Computed values

## GaN (2H polytype, 40 µm layer, dopant conc. 2E+15 cm⁻³)
Golden-rule ionisation rates on PBE orbitals with energies corrected to HSE06 results
hole ionization threshold: 4.49 eV